Simulation summary

crystal  space group  system  method  computed direct gap Eg,dir [eV]
(11-20)-oriented trigonal HgGeS surface  P3m1  10.7 Å thick film  r2SCAN meta-GGA  1.415
tetragonal TlGaSe2 (thallium gallium selenide)  I4/mcm  (100) face, 15.9 Å thick film  HSE06 hybrid DFT  1.285